Simulation summary

monoclinic Pb5CdSe6 (010) (C2/m, No. 12), 6.4 Å thick film
functional: HSE06
calculated band gap: 0.25 eV

hexagonal CuTiGe (11-20) (P63mc, No. 186), 8.1 Å thick film
functional: WC
calculated band gap: 0.00 eV

orthorhombic KInS (001) (Cmcm, No. 63), 15.0 Å thick film
functional: HISS
calculated band gap: 1.04 eV

monoclinic Sr2CaTaO6 (C2/m, No. 12)
functional: r2SCAN
calculated band gap: 0.00 eV

monoclinic Y2Sc2AlN5 (100) (C2/m, No. 12), 9.4 Å thick film
functional: PBEsol
calculated band gap: 0.00 eV

Fe2PdNi6, (001)-cut slab, film thickness ~7 Å, plane indexed on the ordered lattice, Co replacing the outermost Ni atoms
functional: PBEsol
calculated band gap: 0.00 eV

rhombohedral MgPb3SnS5 (11-20) (R3m, No. 160), 8.1 Å thick film
functional: HSE06
remark: doubtful: the cells may differ in a second way, such as a distortion that only some of them made, so their differences needn't come from the stated change
calculated band gap: 2.12 eV

SrSiS3 (Pm-3m)
functional: r2SCAN
calculated band gap: 0.00 eV

rhombohedral Sc4Cu2ZnAl (11-20) (R-3m, No. 166), 9.3 Å thick film
functional: PBEsol
calculated band gap: 0.00 eV

tetragonal BaIn2Te4 (100) (P4/nbm, No. 125), 12.7 Å thick film
functional: HSE12
calculated band gap: 2.20 eV

orthorhombic Mg4Cd2Y3Ag3 (Imm2, No. 44)
functional: LDA
calculated band gap: 0.00 eV

monoclinic Hf3Pt2Se10 (C2/m, No. 12)
functional: N12-SX
calculated band gap: 1.26 eV